With HSE06, we obtain for V2Te9 in C2/c a calculated band gap of 0.81 eV. Calculations on ErMoB4 in Pbam with HSE06 (remark: 4f levels left out) yield a calculated band gap of 0.53 eV. With HSE06, we obtain for Li2CaRuCl8 in P-1 a calculated band gap of 1.97 eV. Calculations on Sr4Ca2Bi5 in Ibam with r²SCAN+rVV10 yield a calculated band gap of 0.00 eV.